Simulation summary

| compound | space group | method | result |
|---|---|---|---|
| CsFe6Co14Ga10 | P-4m2 | DFT-r2SCAN | theoretical density 7.76 g cm⁻³; E_compound − E_competing phases 51 meV per atom; cohesive energy 4.17 eV atom⁻¹; DOS at EF 0.33 per eV per atom |
| Cu2MgGeTe4 | I-42m | r2SCAN+rVV10 | theoretical density 5.44 g cm⁻³; E_compound − E_competing phases 31 meV per atom; cohesive energy 3.33 eV atom⁻¹ |
| TcZn3Mg12Te16 | #217 | DFT-r2SCAN | theoretical density 4.16 g cm⁻³; E_compound − E_competing phases 76 meV per atom; cohesive energy 2.95 eV atom⁻¹ |
| Be16Mg7N15 | #12 | SCAN | theoretical density 3.05 g cm⁻³ |
| IrLi | #187 | r2SCAN+rVV10 | theoretical density 12.59 g cm⁻³; cohesive energy 4.81 eV atom⁻¹; DOS at EF 0.53 per eV per atom |
| BaNbF6 | R-3m | DFT-r2SCAN | theoretical density 2.99 g cm⁻³; E_compound − E_competing phases 94 meV per atom; cohesive energy 5.33 eV atom⁻¹ |
| NbAgCs2Te4 | #70 | r2SCAN+rVV10 | theoretical density 5.03 g cm⁻³; E_compound − E_competing phases -16 meV per atom; cohesive energy 3.49 eV atom⁻¹ |
| Zn8CdCu15LaGe7S32 | #81 | DFT-r2SCAN | theoretical density 4.42 g cm⁻³; E_compound − E_competing phases 41 meV per atom; cohesive energy 3.70 eV atom⁻¹ |